Calculated properties

With PBEsol on rescaled r²SCAN geometries, we obtain for the Sᵢ defect in RhSi [Pnma] (under 1 bar each of H2S and H2, if no compound forms) (remark: not checked against measurements) a log10 of the solubility in S atoms per host atom (100 °C) of -55.4, a log10 of the solubility in S atoms per host atom (400 °C) of -32.2 and a log10 of the solubility in S atoms per host atom (800 °C) of -21.3.